r2SCAN+rVV10 run on amorphous SiO₂ with a surface OH concentration of 4.1 per nm², reaction O-Si(OEt)3* + H2O → O-Si(OH)(OEt)2* + EtOH (co-reactant's ligand exchange; following O-H* + Si(OEt)4 → O-Si(OEt)3* + EtOH; the grafted Si is bonded to one O of the surface), lateral cell area of 1.45 nm² (remark: one patch of a glass that a learned potential made) finished: R(Si-O) in the transition-state geometry, new bond = 1.83 angstrom, distance between H and O at the transition state, the shorter of two bonds the reaction forms = 1.27 angstrom, TS bond distance H-O, longer of the two bonds formed in the reaction = 1.51 angstrom, TS bond length of the shorter of the two O–H bonds that are cleaved = 1.02 angstrom, TS bond length of the longer of the two O–H bonds that are cleaved = 1.15 angstrom, R(Si-O) in the transition-state geometry, bond broken = 1.81 angstrom